At the r2SCAN level, cubic perovskite BaNpO₃ (remark: the magnetic order is undecided) shows a magnetisation of 0.00 T.